Calculated properties

Crystal	Space group	Method	Result
tetragonal MgMnGa$_{2}$	P4/mmm	r²SCAN	CIELAB lightness 83; CIELAB a* 1; CIE b* 2; chroma C* 2
KNa2H3	P-3m1	r²SCAN	volume per atom 16.5 Å3/atom
orthorhombic Y$_{3}$Zn$_{3}$Ga	Imm2	r²SCAN	magnetisation μ$_{0M}$ 0.079 T; Fermi-level spin polarization 12 %
MgInAlS4	I-4	r²SCAN	B/G 2.03; longitudinal wave velocity 4.71 km s⁻¹; speed of sound (transverse waves) 2.57 km s⁻¹; mean sound speed 2.86 km s⁻¹; T$_{Debye}$ 295 K; lower limit of lattice thermal conductivity 0.66 W m⁻¹ K⁻¹
orthorhombic Ca$_{2}$In$_{5}$Sn	Pbam	r²SCAN	unscreened Drude plasma frequency ħω_p 6.52 eV; minimum unscreened ħω_p over polarizations 6.41 eV; ħω of the lowest plasmon 11.74 eV; −ε$_{1}$/ε$_{2}$ at 633 nm 1.6; α$_{s}$ (opaque sample) 17 %; daylight transmittance of a 10 nm film 22 %
rhombohedral Sr$_{2}$Pd$_{3}$Au	R$\bar{3}$m	r²SCAN	stiffness coefficient c$_{11}$ 138 GPa; stiffness coefficient c$_{12}$ 62.5 GPa; stiffness coefficient c$_{13}$ 62.5 GPa; stiffness coefficient c$_{33}$ 155 GPa; stiffness coefficient c$_{44}$ 31.4 GPa; stiffness coefficient c$_{14}$ 7.9 GPa
triclinic C$_{13}$H$_{18}$ClNO$_{2}$	P$\bar{1}$	r²SCAN+rVV10	m$_{e}$* 5.50 m₀
orthorhombic C$_{4}$H$_{12}$Cl$_{4}$FeN	Pma2	r²SCAN+rVV10 shifted to the HSE06 gap	n$_{∞}$ 1.64; electronic dielectric constant 2.70; n(589 nm) 1.68; optical anisotropy Δn in the long-wavelength limit 0.020; birefringence (λ = 589 nm) 0.027; Abbe number (ν$_{d}$) 24
orthorhombic MnCo$_{6}$Al$_{5}$	Cmmm	r²SCAN	G 114 GPa; Young's modulus E 282 GPa; lateral contraction ratio ν 0.24; theoretical density 6.58 g/cm^3; bulk modulus 178 GPa; universal elastic anisotropy index 0.98
orthorhombic Mg$_{4}$PdPt$_{5}$	Pmmm	r²SCAN	interband contribution to ε$_{2}$ at 3 eV 10; interband contribution to ε$_{2}$ at 5 eV 5.7
La2Ni4SnP3	P-4m2	r²SCAN	mean imaginary part of the interband dielectric function from 800 to 2500 nm 24
orthorhombic Ca$_{4}$MgSi$_{2}$N$_{6}$	Fddd	r²SCAN	V$_{zz}$(Mg) 5.19 ×10²¹ V/m²; asymmetry parameter η of the Mg EFG tensor 0.10; unsigned quadrupole coupling constant (QCC) of Mg 25.0 MHz; maximum magnesium nuclear quadrupole resonance (NQR) frequency 7.48 MHz; V$_{zz}$(Si) 2.83 ×10²¹ V/m²; asymmetry parameter η of the Si EFG tensor 0.61
orthorhombic HfTi$_{2}$Rh	Immm	r²SCAN	density of electronic states at ε$_{F}$ 0.77 per eV per atom
triclinic Pd$_{6}$Pt$_{2}$Ge	P$\bar{1}$	HSE06	calculated band gap 0.00 eV
orthorhombic La$_{2}$Y$_{6}$Mg	Pnnm	r²SCAN	mean Bader atomic volume of lanthanum 40.2 Å^3; mean Bader atomic volume of yttrium 30.3 Å^3; mean Bader atomic volume of magnesium 34.2 Å^3
monoclinic BaSrCa$_{2}$Cl$_{8}$	P2/m	HSE06	calculated minimum direct energy gap 6.70 eV; calculated E$_{g}$ (with SOC) 6.67 eV